RbMgBiBr₆ [P312, #149] by DFT-LDA (remark: doubtful: it relaxed to a cell whose proportions differ from the given one's by over 8%) => C13 13.14 GPa, C33 11.82 GPa, C44 7.80 GPa, Poisson's ratio (Hill) 0.345, polycrystalline longitudinal sound velocity 2.292 km/s, transverse wave speed cT in a polycrystalline solid 1.116 km/s
LiZnAs [P6₃mc, #186] by GGA-PBEsol => C13 23.60 GPa, C33 118.7 GPa, C44 37.23 GPa, Poisson's ratio (Hill) 0.251, polycrystalline longitudinal sound velocity 4.754 km/s, transverse wave speed cT in a polycrystalline solid 2.741 km/s
CsRb₃S₂ [P4̄m2, #115] by GGA-PBEsol => C13 10.47 GPa, C33 30.13 GPa, C44 5.78 GPa, Poisson's ratio (Hill) 0.314, polycrystalline longitudinal sound velocity 2.888 km/s, transverse wave speed cT in a polycrystalline solid 1.504 km/s
Hf₃S₃Se₂Te [R3, #146] by rVV10 => C13 10.43 GPa, C33 38.59 GPa, C44 9.47 GPa, Poisson's ratio (Hill) 0.238
BeZn₄Se₅ [R3m, #160] by GGA-PBEsol => C13 39.65 GPa, C33 129.3 GPa, C44 27.65 GPa, Poisson's ratio (Hill) 0.299, polycrystalline longitudinal sound velocity 4.581 km/s, transverse wave speed cT in a polycrystalline solid 2.453 km/s
ScZn₃AlO₆ [R3m, #160] by GGA-PBEsol => C13 116.5 GPa, C33 287.0 GPa, C44 45.97 GPa, Poisson's ratio (Hill) 0.348, polycrystalline longitudinal sound velocity 7.046 km/s, transverse wave speed cT in a polycrystalline solid 3.405 km/s
La₂CCl₂ [P3̄m1, #164] by r2SCAN+D3(BJ) => C13 14.96 GPa, C33 32.46 GPa, C44 10.40 GPa, Poisson's ratio (Hill) 0.278
Pt₂CuSi [P4/mmm, #123] by GGA-PBEsol => C13 188.8 GPa, C33 243.2 GPa, C44 61.67 GPa, directionally averaged bare plasma frequency 6.289 eV, unscreened plasma energy in the basal plane 5.835 eV, intraband plasma frequency ωp (E ∥ c) 7.111 eV